Computed values

At the DFT-r2SCAN level, mode I cleavage on (0001) in Y (space group P6<sub>3</sub>/mmc) (remark: this method missed its lab check; a lower, probably false magnetic state was set aside; leaves out plastic flow and lattice trapping) shows a Griffith mode-I fracture toughness of 0.385 MPa m^0.5.